[optPBE-vdW] Ca1 Co1 P2 Rh1(100) surface (space group I-4m2), d_slab = 5.8 Å: work function = 4.33 eV
[HSE06] Mn1 Nb2 Pd1(110) surface (space group P4/mmm), d_slab = 6.1 Å: work function = 4.27 eV